First-principles data

Al$_{8}$SbAs$_{7}$ (#216), C at an interstitial site (C$_\text{i}$), ordered phase of the alloy / DD-RSH-CAM / minimum C–As interatomic distance in charge state +1 1.83 angstrom / minimum C–As interatomic distance in charge state 0 1.85 angstrom / minimum C–As interatomic distance in charge state -1 1.93 angstrom / minimum C–Al interatomic distance in charge state -2 1.92 angstrom